Computed values

| Compound | Space group | Case | Method | Remark | Formation energy [eV] |
|---|---|---|---|---|---|
| Al2AsBi | I-42d, #122 | neutral As antisite on the Al site, 32-atom cell, chemical potentials of the pure elements | LDA | doubtful: it includes the strain energy of another functional's geometry | 1.5 |
| In3Co2Zr3 | P31m, #157 | neutral interstitial N atom, 24-atom cell, chemical potentials of the pure elements | GAM | doubtful: it includes the strain energy of another functional's geometry | -0.1 |
| NbCrSr2O6 | C2/m, #12 | neutral O self-interstitial, 30-atom cell, chemical potentials of the pure elements | r²SCAN | not the ground state | 1.7 |
| Mo3Nb2Ta | Pmma, #51 | neutral Nb antisite on the Ta site, 24-atom cell, chemical potentials of the pure elements | PBEsol | - | 0.0 |
| GaIr4La2As3 | P-4m2, #115 | neutral As-site vacancy (5-fold site), 30-atom cell, chemical potentials of the pure elements | HSE06 | doubtful: it includes the strain energy of another functional's geometry | 3.5 |
| Ti3HfSi4 | Pmc2_1, #26 | neutral Ti-site vacancy (site 1 of 2), 32-atom cell, chemical potentials of the pure elements | r²SCAN+SOC | doubtful: it includes the strain energy of another functional's geometry | 3.5 |
| Pt2YMg4 | P4_2/mnm, #136 | neutral interstitial B atom, 28-atom cell, chemical potentials of the pure elements | MACE-MPA-0 (machine-learned potential) | - | 1.1 |
| Mo3WS6Te2 | P-6m2, #187 | neutral Mo self-interstitial, 36-atom cell, chemical potentials of the pure elements | mBEEF | doubtful: it includes the strain energy of another functional's geometry | 3.0 |
| Sn3La4 | I-43d, #220 | neutral interstitial C atom, 28-atom supercell, Sn-rich conditions | r²SCAN+SOC | doubtful: it includes the strain energy of another functional's geometry | 1.6 |
| CuBaSi2O6 | I4/mmm, #139 | neutral Cu antisite on the Si site, 40-atom cell, chemical potentials of the pure elements | r²SCAN+D4 | - | 9.0 |
| TlSr2SbO6 | R-3, #148 | neutral Sr-site vacancy, 30-atom cell, chemical potentials of the pure elements | LDA | doubtful: it includes the strain energy of another functional's geometry | 9.9 |
| TaTiSi | P31m, #157 | neutral Ta antisite on the Ti site, 27-atom cell, chemical potentials of the pure elements | PBEsol | - | 0.8 |